Simulation summary

According to PBEsol ΔSCF on r2SCAN+rVV10 geometries, a C atom (in C6H14NSi; bonded to 2 H and 2 C; one of 2 alike) of the adsorbed product of the step O-H* + SiMe3(NC4H8) → O-SiMe2(NC4H8)* + CH4 on α-cristobalite SiO2(101) with 4.9 single silanols per nm² (coverage 0.61 per nm²) (remark: not checked against measurements; the product may have lower forms) has a core-level C 1s binding-energy shift (relative to C bonded to 2 H and 2 C in gaseous SiMe3(NC4H8)) of -0.04 eV.

At the PBEsol ΔSCF on r2SCAN+rVV10 geometries level, a C atom (in C6H18HfN3; bonded to 3 H and N; one of 6 alike) of reacted Hf(NMe2)4 (split into C6H18HfN3 (on Hf and O) and C2H7N (with H from the slab, with no bond to the surface)) on hydroxylated monoclinic HfO2(-111) surface (2.3 terminal OH/nm², 2.3 bridging OH/nm²) (areal coverage of 0.76 per square nanometer) (remark: not checked against measurements; other products may be lower) shows a core-level C 1s binding-energy shift (relative to C bonded to 3 H and N in gaseous Hf(NMe2)4) of -0.23 eV.

According to PBEsol ΔSCF on r2SCAN+rVV10 geometries, a C atom (bonded to 2 H and 2 C, and to Ru of the surface) of intact adsorbed 3-hexyne on Ru(0001) (clean surface) (areal coverage of 0.99 per square nanometer) (remark: not checked against measurements) has a core-level C 1s binding-energy shift (relative to C bonded to 2 H and 2 C in gaseous hexyne, after adding the adsorbate-free surface's work function) of -1.28 eV.

At the RPBE ΔSCF on r2SCAN+rVV10 geometries level, a C atom (in C10H8Co; bonded to 2 C and Co, and to 2 Ru of the surface; one of 2 alike) of reacted CoCp2 (split into C10H8Co (on Ru) and 2 × H (on Ru)) on bare RuAl(110) (coverage 1.00 per nm²) (remark: not checked against measurements; other products may be lower) shows a core-level C 1s binding-energy shift (relative to C bonded to 4 H in gaseous CH4, after adding the adsorbate-free surface's work function) of -1.81 eV.

According to r2SCAN ΔSCF on r2SCAN+rVV10 geometries, a C atom (bonded to O and Co; one of 2 alike) of intact adsorbed CoCp(CO)2 on pristine α-Al2O3(0001) (areal coverage of 0.73 per square nanometer) (remark: not checked against measurements; less sure, as electrons probably drifted into a level that the hole pulls down) has a core-level C 1s binding-energy shift (relative to C bonded to O and Co in gaseous CoCp(CO)2) of 0.47 eV and a final-state (screening) part of the C 1s shift (relative to C bonded to O and Co in gaseous CoCp(CO)2) of -1.30 eV.

According to PBEsol ΔSCF on r2SCAN+rVV10 geometries, a C atom (bonded to 3 H and N; one of 8 alike) of intact adsorbed Ti(NMe2)4 on Ir(111) (clean surface) (areal coverage of 0.98 per square nanometer) (remark: not checked against measurements) has a core-level C 1s binding-energy shift (relative to C bonded to 3 H and N in gaseous Ti(NMe2)4, after adding the adsorbate-free surface's work function) of -0.07 eV.

At the r2SCAN ΔSCF on r2SCAN+rVV10 geometries level, a C atom (in a molecule with no bond to the surface; bonded to 3 H and Si; one of 3 alike) of intact adsorbed SiMe3(NMe2) on (2×1)-reconstructed Si(100) surface with one Si–OH and one Si–H per dimer, all Si–OH on the same side of the row (areal coverage of 0.85 per square nanometer) (remark: not checked against measurements) shows a core-level C 1s binding-energy shift (relative to C bonded to 3 H and Si in gaseous SiMe3(NMe2)) of -0.55 eV, an initial-state part of the C 1s shift (relative to C bonded to 3 H and Si in gaseous SiMe3(NMe2)) of 0.47 eV and a final-state (screening) part of the C 1s shift (relative to C bonded to 3 H and Si in gaseous SiMe3(NMe2)) of -1.02 eV.

According to PBEsol ΔSCF on r2SCAN+rVV10 geometries, a C atom (in C5H4; bonded to H and 2 C, and to Mo of the surface; one of 2 alike) of the adsorbed product of the step C5H5* → C5H4* + H* (earlier: Cp is adsorbed alone) on Mo(110) (clean surface) (areal coverage of 0.89 per square nanometer) (remark: not checked against measurements; the product may have lower forms) has a core-level C 1s binding-energy shift (relative to C bonded to H and 2 C in gaseous CpH, 1.35 and 1.46 Å from its heavy neighbours, after adding the adsorbate-free surface's work function) of -0.95 eV.